First-principles data

wurtzite GaN with Sc on 41.7% of the cation sites, (0001) film at +1% biaxial strain, one quasi-random Ga28Sc20N48 cell by r2SCAN+rVV10 (remark: this method missed its lab check) => ε∞ (E ⊥ c) 5.87, εzz^∞ (z ∥ c) 6.06
bare Mo(110), methanesulfonic acid adsorbed, 1.12 nm² cell, gas at 10 Pa by transition-state theory on optB88-vdW//r2SCAN+rVV10 (remark: not checked against measurements; a lower, reacted state exists) => log10 θ_mol,eq (fractional, non-reactive) at 250 °C -3.2
a-Al2O3 with a surface OH coverage of 7.2 per nm², MoCl5 adsorbed, in-plane cell area 1.11 nm² by transition-state theory on HSE06-D3(BJ)//r2SCAN+rVV10 (remark: not checked against measurements; includes a rearrangement of the surface; one patch of a glass that a learned potential made; the reference surface relaxed to a lower form; the slab has a lower form) => Arrhenius Ea for molecular desorption at 250 °C 2.26 eV, base-10 logarithm of the rate constant for desorption of the intact molecule in s⁻¹ at 150 °C -9.2, base-10 logarithm of the rate constant for desorption of the intact molecule in s⁻¹ at 250 °C -4.0, base-10 logarithm of the rate constant for desorption of the intact molecule in s⁻¹ at 350 °C -0.5, base-10 logarithm of the rate constant for desorption of the intact molecule in s⁻¹ at 450 °C 2.0
Si3N4/Si(001), N atom (bonded to 3 Si at 1.70 to 1.72 Å; 2.6 Å from the defect's centre; 2.1 Å into the amorphous Si3N4 from the interface) at interstitial H (charge -1; 1.1 Å into the amorphous Si3N4 from the interface) in a stack by PBEsol ΔSCF on HSE06 geometries (remark: atoms' shifts narrowly missed their lab check; one small model of the interface) => nitrogen 1s binding energy minus its average over the interior of the amorphous Si3N4 lacking the defect -0.90 eV, initial-state part of ΔEB(N 1s) w.r.t. the mean EB of interior sites in amorphous Si3N4 with the defect absent -0.94 eV, final-state term in ΔEB(N 1s), taking the interior mean of the defect-free amorphous Si3N4 as zero 0.04 eV
AlMe3 adsorbed on bare Si(111), with adatoms and rest atoms (2×2), coverage 0.65 per nm², reacted: split into AlC2H6 (on Si) and CH3 (on Si), 1 Al-C bond opened by r2SCAN+rVV10 (remark: this method missed its lab check; counts from the monomer, though the vapour can be largely dimers; other products may be lower) => reactive adsorption energy relative to the gas-phase molecule (negative = exothermic) -2.50 eV
cubic Al (#225), cleavage along a (111) plane doped with Os at Al sites, 3.63 Os atoms/nm² (1 per 4 primitive surface cells), charge-neutral supercell, cleaved between atomic layers 2.30 Å apart by r2SCAN (remark: this method missed its lab check) => change in relaxed ideal work of fracture per Os atom (energy at the new surface minus that in the bulk, negative if embrittling) 0.48 eV, relative change in relaxed work of separation with respect to the pure crystal 14.8 %
amorphous In-Ga-Zn oxide (In:Ga:Zn = 5:1:6), Zn atom (bonded to 4 O; 3.67 Å from the defect) at interstitial H (charge -1; as H on metal; nearest metals In at 1.9 Å, In at 2.0 Å, In at 2.2 Å, Zn at 2.9 Å and In at 3.5 Å) by r2SCAN (remark: such values missed their lab check; a learned potential made the glass; usually not the lowest form at this charge; includes a lasting rearrangement of the glass) => ⁶⁷Zn C_Q 14.8 MHz, quadrupole asymmetry parameter η 0.89
InGaZnO4 quenched into the amorphous state at 270 K ps⁻¹, O atom (neighbours Ga at 1.87 Å (which has 4 O), In at 2.15 Å (4 O), In at 2.15 Å (5 O); 2.56 Å from the defect) at an O vacancy holding two H (charge 0; as two H on metals; the missing O was bonded to 2 In, 1 Ga and 1 Zn; nearest metals Ga at 1.8 Å, In at 2.2 Å, In at 2.3 Å, Zn at 2.3 Å and In at 3.6 Å) by HSE06 on r2SCAN geometries (remark: such values missed their lab check; a learned potential made the glass) => ¹⁷O quadrupole coupling C_Q (eQV_zz/h) 7.07 MHz, quadrupole asymmetry parameter η 0.19